crystal & symmetry & system & method & remark & result \\
\hline
monoclinic RuBiSe & P2₁/c, monoclinic & hole-type charge carriers & HSE06 + SOC & - & Seebeck coefficient α for a doping density of 1e+18/cm³ at 600 K 634 uV/K; Seebeck coefficient α for a doping density of 1e+19/cm³ at 600 K 440 uV/K; Seebeck coefficient α for a doping density of 1e+20/cm³ at 600 K 254 uV/K; Seebeck coefficient α for a doping density of 1e+21/cm³ at 600 K 106 uV/K \\
orthorhombic Mg₂PO₄Cl & Pna2₁, orthorhombic & conduction-band electrons & HSE06 + SOC & - & Seebeck coefficient α for a doping density of 1e+18/cm³ at 600 K -473 uV/K; Seebeck coefficient α for a doping density of 1e+19/cm³ at 600 K -278 uV/K; Seebeck coefficient α for a doping density of 1e+20/cm³ at 600 K -110 uV/K \\
Sr3SiO & Pnma & holes & HSE06 + SOC & - & Seebeck coefficient α for a doping density of 1e+18/cm³ at 600 K 544 uV/K; Seebeck coefficient α for a doping density of 1e+19/cm³ at 600 K 350 uV/K; Seebeck coefficient α for a doping density of 1e+20/cm³ at 600 K 168 uV/K; Seebeck coefficient α for a doping density of 1e+21/cm³ at 600 K 44 uV/K \\
tetragonal Cu₂CaO₂ & I4₁/amd, tetragonal & conduction-band electrons & HSE06 + SOC & - & Seebeck coefficient α for a doping density of 1e+18/cm³ at 600 K -427 uV/K; Seebeck coefficient α for a doping density of 1e+19/cm³ at 600 K -236 uV/K; Seebeck coefficient α for a doping density of 1e+20/cm³ at 600 K -85 uV/K \\
cubic Bi₃Ba₄NaO₁₂ & Im-3m, cubic & conduction-band electrons & r²SCAN + SOC & - & Seebeck coefficient α for a doping density of 1e+18/cm³ at 600 K -443 uV/K; Seebeck coefficient α for a doping density of 1e+19/cm³ at 600 K -250 uV/K; Seebeck coefficient α for a doping density of 1e+20/cm³ at 600 K -93 uV/K \\
Ba3SnO4 & Pmn21 & electrons & HSE06 + SOC & - & Seebeck coefficient α for a doping density of 1e+18/cm³ at 600 K -662 uV/K; Seebeck coefficient α for a doping density of 1e+19/cm³ at 600 K -464 uV/K; Seebeck coefficient α for a doping density of 1e+20/cm³ at 600 K -272 uV/K; Seebeck coefficient α for a doping density of 1e+21/cm³ at 600 K -107 uV/K \\
orthorhombic ordered Ba₁.₅Ca₀.₅Ge & Ibam, orthorhombic & hole-type charge carriers & r²SCAN + SOC & The undoped crystal's own electrons and holes change the coefficient by 10 μV/K or more up to 10¹⁸ per cm³ at 300 K, up to 10¹⁹ at 600 K and up to 10²⁰ at 900 K, and the second set's often at heavier doping and lower temperature too. Those values, of which some even have their sign reversed, hang on the gap, and on giving electrons and holes the same relaxation time. r2SCAN usually makes a gap too narrow. HSE06 gives these bands a gap of 0.33 eV & Seebeck coefficient α for a doping density of 1e+18/cm³ at 600 K -36 uV/K; Seebeck coefficient α for a doping density of 1e+19/cm³ at 600 K 179 uV/K; Seebeck coefficient α for a doping density of 1e+20/cm³ at 600 K 187 uV/K; Seebeck coefficient α for a doping density of 1e+21/cm³ at 600 K 59 uV/K \\
tetragonal Rb₃NbO₈ & I-42m, tetragonal & conduction-band electrons & HSE06 + SOC & - & Seebeck coefficient α for a doping density of 1e+18/cm³ at 600 K -686 uV/K; Seebeck coefficient α for a doping density of 1e+19/cm³ at 600 K -487 uV/K; Seebeck coefficient α for a doping density of 1e+20/cm³ at 600 K -291 uV/K; Seebeck coefficient α for a doping density of 1e+21/cm³ at 600 K -107 uV/K \\
monoclinic Ga₂Se₅ & C2/m, monoclinic & hole-type charge carriers & r²SCAN + SOC & - & Seebeck coefficient α for a doping density of 1e+18/cm³ at 600 K 651 uV/K; Seebeck coefficient α for a doping density of 1e+19/cm³ at 600 K 454 uV/K; Seebeck coefficient α for a doping density of 1e+20/cm³ at 600 K 264 uV/K; Seebeck coefficient α for a doping density of 1e+21/cm³ at 600 K 100 uV/K \\
tetragonal TaTiScO₆ & P4₂nm, tetragonal & conduction-band electrons & r²SCAN + SOC & - & Seebeck coefficient α for a doping density of 1e+18/cm³ at 600 K -764 uV/K; Seebeck coefficient α for a doping density of 1e+19/cm³ at 600 K -565 uV/K; Seebeck coefficient α for a doping density of 1e+20/cm³ at 600 K -367 uV/K; Seebeck coefficient α for a doping density of 1e+21/cm³ at 600 K -174 uV/K \\
hexagonal BiAgSeS & P6₃mc, hexagonal & hole-type charge carriers & HSE06 + SOC & - & Seebeck coefficient α for a doping density of 1e+18/cm³ at 600 K 770 uV/K; Seebeck coefficient α for a doping density of 1e+19/cm³ at 600 K 580 uV/K; Seebeck coefficient α for a doping density of 1e+20/cm³ at 600 K 382 uV/K; Seebeck coefficient α for a doping density of 1e+21/cm³ at 600 K 192 uV/K \\
Sr2SnF8 & C2/m & electrons & r²SCAN + SOC & - & Seebeck coefficient α for a doping density of 1e+18/cm³ at 600 K -549 uV/K; Seebeck coefficient α for a doping density of 1e+19/cm³ at 600 K -352 uV/K; Seebeck coefficient α for a doping density of 1e+20/cm³ at 600 K -168 uV/K; Seebeck coefficient α for a doping density of 1e+21/cm³ at 600 K -47 uV/K \\